Simulation summary

HSE06+D3 gives InGeSe (P-3m1) a theoretical band gap of 0.00 eV.
HSE06 hybrid DFT predicts that ClHHgSZr (No. 156) has a theoretical band gap of 1.09 eV.
r2SCAN+rVV10 predicts that Sr3LaGe4O12 (Im-3m) has a theoretical band gap of 0.00 eV.
HSE06 hybrid DFT gives AcOI (P4/nmm) a theoretical band gap of 4.81 eV.